First-principles data

| Crystal | Symmetry | Case | Method | Remark | net magnetic moment of the vacancy supercell relative to the pristine supercell [μB] |
|---|---|---|---|---|---|
| Ti9Ni2Ru18B8 | P4/mbm | neutral Ti vacancy | DFT-r2SCAN | - | -0.40 |
| Cu2CdSnSe3S | Cm | neutral Cu vacancy | DFT-r2SCAN | - | 0.00 |
| alpha-tin monoxide | P4/nmm | neutral O vacancy | r²SCAN+rVV10 | - | 0.00 |
| GeSbTe3 | R3m | neutral Sb vacancy | r²SCAN+rVV10 | - | 0.00 |
| La4PtSe3 | Cmmm | neutral Se vacancy | r²SCAN+rVV10 | - | 0.00 |
| SiAsH | P3m1 | neutral Si vacancy | DFT-r2SCAN | - | 0.00 |
| Sr5La3Ru4Ta4O24 | P1 | neutral O vacancy | DFT-r2SCAN | - | -0.14 |
| LaAgSe | Pnma | neutral Ag vacancy | DFT-r2SCAN | - | 0.00 |
| shandite Co3InSnS2 | - | neutral S vacancy | DFT-r2SCAN | - | 4.1 |
| Ni3Pt2 | P-1 | neutral Ni vacancy | DFT-r2SCAN | - | -0.85 |
| YMoO3 | Pnma | neutral Mo vacancy | r²SCAN+U | - | 0.00 |
| LaB7C3N4 | P63/m | neutral N vacancy | DFT-r2SCAN | - | 1 |
| NiSn(BO3)2 | R-3 | neutral O vacancy | DFT-r2SCAN | - | 0.00 |
| Sc2AgZn | P4/mmm | neutral Zn vacancy | DFT-r2SCAN | - | 0.00 |
| Ba2RuO3 | Immm | neutral O vacancy | DFT-r2SCAN | - | 0.00 |
| Be3BN3 | P63/mmc | neutral B vacancy | DFT-r2SCAN | - | 1 |
| MgVO2 | R-3m | neutral Mg vacancy | DFT-r2SCAN | - | 0.61 |
| K3Sr16Sm5As2S22 | Immm | neutral S vacancy | r²SCAN+rVV10 | 4f moments left out | 1 |
| Sm4RhSn4 | C2/m | neutral Sn vacancy | DFT-r2SCAN | 4f moments left out | 1.41 |
| ordered Ga0.25Al0.75N | Cm | neutral Ga vacancy | DFT-r2SCAN | - | 3 |
| YRh3Be | Pm-3m | neutral Y vacancy | DFT-r2SCAN | - | 0.00 |
| K3BiS3 | P213 | neutral S vacancy | r²SCAN+rVV10 | - | 0.00 |
| Sc2AlN | C2/c | neutral N vacancy | DFT-r2SCAN | - | 0.00 |
| CrZr15O6N18 | R3 | neutral N vacancy | DFT-r2SCAN | - | 3 |